Calculated properties

crystal	space group	functional	magnetic moment [μB per atom]
CsCdSb	P63/mmc	r2SCAN+rVV10	0.00
Mg6V4O13(AsO4)2	C2/m	DFT-r2SCAN	0.00
Ba3I5Cl	Amm2	r2SCAN+rVV10	0.00
Hf2Ti3Ta	P-6m2	DFT-r2SCAN	0.09
Cs2NaBAs2	C2/m	r2SCAN+rVV10	0.00
CsTi2Bi2H	P4/mmm	r2SCAN+rVV10	0.00
cubic SrNbO3	-	DFT-PBE	0.00
CsVWO6	Ima2	DFT-r2SCAN	0.00
Ag3CuS2	Pmmn	DFT-r2SCAN	0.00
NaAu5Ga3	C2	DFT-r2SCAN	0.00
Ni3Si6As2P7	Imm2	DFT-r2SCAN	0.00
TiMoReAl	F-43m	DFT-PBE	0.00
Cu2BeSiSe4	I-4	DFT-HSE06	0.00
Bi3TeBr	R3m	rev-vdW-DF2	0.00
LaCu2Al3	P6/mmm	DFT-PBEsol	0.00
Na3CaNiGe	P4/nmm	DFT-r2SCAN	0.00
Li2Be2SbAs	P-4m2	DFT-r2SCAN	0.00
barium iodide	Pmn2_1	r2SCAN+rVV10	0.00
cubic perovskite lead metagermanate	-	DFT-r2SCAN	0.00
gallium arsenide	P6_222	r2SCAN+D4	0.00
La3Ir4Zn4	I-43m	DFT-PBE	0.00
KLaTiO4	P4/nmm	DFT-HSE06	0.00
Rb2Th2P3F	R-3m	DFT-r2SCAN	0.00
MgHfS2	P6_3/mmc	DFT-r2SCAN	0.00